Computed values

## KCuF3 [P4/mbm]
r²SCAN results
magnetic moment: 0.0 Bohr magnetons per atom

## La3MnBi5 [P63/mcm]
GGA-PBE results
magnetic moment: 0.4 Bohr magnetons per atom

## Li3B13N14 [P1]
r²SCANh results
magnetic moment: 0.0 Bohr magnetons per atom

## Ag2B4O7 [P-6]
r²SCAN+rVV10 results
magnetic moment: 0.0 Bohr magnetons per atom

## BaSO3 [P21/m]
PBE0 results
magnetic moment: 0.0 Bohr magnetons per atom

## LiPdSn2Bi2 [F222]
GGA-PBE results
magnetic moment: 0.0 Bohr magnetons per atom

## BTeOF7 [P-1]
r²SCAN+D4 results
magnetic moment: 0.0 Bohr magnetons per atom

## Cu2Mn8Se9 [Cm]
r²SCAN results
magnetic moment: 0.0 Bohr magnetons per atom